{"formula": "GdAgOTe", "sg": "P4/nmm", "xc": "optB86b-vdW+U", "largest atomic spin magnetic moment [Bohr magnetons]": 6.848}
{"formula": "strontium lead telluride (SrPb2Te3)", "sg": "P-3m1", "xc": "GGA-PBEsol", "calculated energy band gap [eV]": 1.12}